DFT results

Formula & Case & Theory & Remark & Result \\
\hline
AlN(10-10) with NH2 on every surface Al and H on every surface N, one per atom & reaction N-H* + MgCp2 → N-Mg(C5H5)* + CpH (first ligand exchange), 0.93 nm² cell & HSE06-D3(BJ)//r2SCAN+rVV10 & r2SCAN+rVV10 missed its lab check on barriers; a higher saddle may lie on the way & ΔE‡ (from the adsorbed state) 1.07 eV; E_TS − E(separated reactants) -0.26 eV; reverse activation barrier measured from the adsorbed final state 0.19 eV; energetic span δE, max(E_j − E_i) with state j after state i, desorption included 1.36 eV \\
Si(100)-(2×1), with one Cl on each dimer atom & reaction Cl* + B2H6 → H* + B2H5Cl, 1.18 nm² cell & rev-vdW-DF2//r2SCAN+rVV10 & r2SCAN+rVV10 missed its lab check on barriers & barrier height measured from the adsorbed state 1.77 eV; energy of the transition state with respect to the separated reactants 1.60 eV \\
Si0.5Ge0.5(100)(2×1) with one H per dimer atom & etch step (*Si)GeF3 + HF(g) + H2O(g) → *SiH + GeF4(g) + H2O(g) (HF breaking the last Ge-Si back bond, with H2O as the proton's relay; once the site has reacted with 2 HF), at a site where one Ge atom starts bonded to F at 1.72, F at 1.74, F at 1.74, Si at 2.39 Å, 1.22 nm² cell & ωB97M-V//r2SCAN+rVV10 & r2SCAN+rVV10 missed its lab check on barriers; one random arrangement of the alloy & barrier height measured from the adsorbed state 2.38 eV; E_TS − E_separated reactants 1.58 eV; reverse reaction barrier with the products still adsorbed 1.25 eV \\
amorphous SiO2 with a surface OH concentration of 4.1 per nm² & reaction O-H* + O-Sn(NMe2)3* → (O)2Sn(NMe2)2* + HNMe2 (later ligand exchange; following O-H* + Sn(NMe2)4 → O-Sn(NMe2)3* + HNMe2; the grafted Sn is bonded to one O of the surface), 1.45 nm² cell & RPBE//r2SCAN+rVV10 & r2SCAN+rVV10 missed its lab check on barriers; one patch of a glass that a learned potential made & E_a 0.28 eV; reverse activation barrier measured from the adsorbed final state 0.55 eV; energetic span δE, max(E_j − E_i) with state j after state i, desorption included 0.28 eV \\
hydroxylated monoclinic HfO2(-111) surface with terminal and bridging OH densities of 2.3 and 2.3 nm⁻², respectively & reaction O-H* + MoOCl4 → O-MoOCl3* + HCl (first ligand exchange), 1.31 nm² cell & HSE06-D3(BJ)//r2SCAN+rVV10 & r2SCAN+rVV10 missed its lab check on barriers; a lower path may exist & ΔE‡ (from the adsorbed state) 0.67 eV; E_TS − E(separated reactants) -1.19 eV; reverse activation barrier measured from the adsorbed final state 1.18 eV \\
clean (110) surface of molybdenum & reaction BuSH → SBu* + H* (by S-H scission; BuSH = butanethiol), 1.12 nm² cell & rev-vdW-DF2//r2SCAN+rVV10 & r2SCAN+rVV10 missed its lab check on barriers & barrier height measured from the adsorbed state 0.15 eV; energy of the transition state with respect to the separated reactants -1.70 eV \\
amorphous Al2O3 with 7.2 OH per nm² & reaction O-H* + Mo(NtBu)2(NMe2)2 → O-Mo(NtBu)2(NMe2)* + HNMe2 (Mo(NtBu)2(NMe2)2 = bis(tert-butylimido)bis(dimethylamido)molybdenum) at a full inhibitor layer of bis(dimethylamino)dimethylsilane (bound by SiMe2(NMe2)2 + H* → SiC4H12N* + C2H7N; 1.8 per nm²), 1.11 nm² cell & r2SCAN+rVV10 & not checked against measurements; an unconfirmed saddle; crowded by its periodic images; one patch of a glass that a learned potential made; the slab has a lower form & barrier height measured from the adsorbed state 1.22 eV \\
GaAs(110) with OH on every surface Ga and H on every surface As, one per atom & reaction O-H* + MoO2Cl2 → O-MoO2Cl* + HCl (first ligand exchange), 1.35 nm² cell & RPBE//r2SCAN+rVV10 & r2SCAN+rVV10 missed its lab check on barriers & ΔE‡ (from the adsorbed state) 0.65 eV; E_TS − E(separated reactants) 0.65 eV; reverse activation barrier measured from the adsorbed final state 0.15 eV; energetic span δE, max(E_j − E_i) with state j after state i, desorption included 0.65 eV \\
OH-terminated amorphous TiO2 (4.1 OH nm⁻²) & reaction butanal → C4H7O* + H* (as an enolate), 1.46 nm² cell & rev-vdW-DF2//r2SCAN+rVV10 & r2SCAN+rVV10 missed its lab check on barriers; one patch of a glass that a learned potential made & barrier height measured from the adsorbed state 0.99 eV; energy of the transition state with respect to the separated reactants -0.04 eV \\
otherwise clean InP(001)-2×4 with mixed dimers & reaction H* + H* → H2(g) (recombinative desorption) at the two atoms of one dimer (In-H and P-H), 2.77 nm² cell & HSE06-D3(BJ)//r2SCAN+rVV10 & r2SCAN+rVV10 missed its lab check on barriers & E_a 1.42 eV; reverse activation barrier measured from the adsorbed final state 1.08 eV \\
hydroxylated monoclinic ZrO2(-111) with 4.5 bridging OH nm⁻² & reaction O-H* + MoCp2H2 → O-MoH(C5H5)2* + H2 (MoCp2H2 = bis(cyclopentadienyl)dihydridomolybdenum), 1.33 nm² cell & optB88-vdW//r2SCAN+rVV10 & r2SCAN+rVV10 missed its lab check on barriers; includes a rearrangement of the surface & barrier height measured from the adsorbed state 1.81 eV \\
clean rhodium (111) surface & reaction SiH3* → SiH2* + H* (further dissociation; following SiH4 → SiH3* + H*; the grafted Si is bonded to three Rh of the surface), 0.99 nm² cell & rev-vdW-DF2//r2SCAN+rVV10 & not checked against measurements; a higher saddle may lie on the way; a ligand had already left the adsorbed group, unlike in the equation; its electronic state is in doubt; r2SCAN+rVV10's magnetism here may be an artefact; the starting fragment isn't quite the equation's & E_a 0.37 eV; reverse activation energy 0.24 eV \\